First-principles data

Calculations on As₂HfRh₂Ti (space group #115) with DFT (LDA) yield a computed band gap of 0.88 eV.